Computed values

rev-vdW-DF2 predicts that decomposition of surface-bound Co(CH3C(O)CHC(CH2)O) to adsorbed Co and adsorbed CH3C(O)CHC(CH2)O on cobalt (0001) has a Co-O distance in the transition state (breaking bond) of 2.65 Å, a magnitude of the transition state's imaginary frequency (rigid slab) of 39 cm-1, a net Bader charge on the adsorbate in the transition state of -1.25 e and a zero-point correction to the forward barrier of 0.02 eV. rev-vdW-DF2 predicts that the reaction Co(CH3C(O)CHC(CH2)O)(acac)* → Co(acac)* + CH3C(O)CHC(CH2)O* on Si-terminated CoSi2(111) (acac: acetylacetonate) (remark: the barrier may be too low, as DFT didn't follow the whole path; the barrier may be far too high, as the path may not begin at the reactant's lowest pose) has a Co-O distance in the transition state (breaking bond) of 2.41 Å, a magnitude of the transition state's imaginary frequency (rigid slab) of 35 cm-1, a net Bader charge on the adsorbate in the transition state of -1.97 e and a zero-point correction to the forward barrier of -0.02 eV. rev-vdW-DF2 predicts that the reaction Co(acac)* + H* → Co* + Hacac* on Co/Si-terminated CoSi(100) (Hacac: acetylacetone (enol), acac: acetylacetonate) (remark: the saddle is only one stage's, and another may be higher; DFT didn't follow the whole path) has a Co-O distance in the transition state (breaking bond) of 2.06 Å, a O-H distance in the transition state (forming bond) of 0.98 Å, a magnitude of the transition state's imaginary frequency (rigid slab) of 70 cm-1, a net Bader charge on the adsorbate in the transition state of -1.10 e and a zero-point correction to the forward barrier of 0.11 eV.